Calculated properties

We ran r²SCAN on HSE06 geometries on the W-vacancy pair (W_In–V_In) in cubic indium(III) oxide (charge +1, spin 1/2, on the In site with 6 O at a mean 2.18 Å and the In site with 6 O at a mean 2.19 Å, about C1 symmetry, nucleus: In with 6 O at 2.07 to 2.30 Å, 2.3 Å from the atom with the most spin) (remark: this charge is never the stable one; the isotropic part lacks core polarization) and found that its isotropic ¹¹⁵In hyperfine coupling a is -167 MHz and its axial ¹¹⁵In hyperfine coupling b (A∥ = a + 2b) is -2.39 MHz.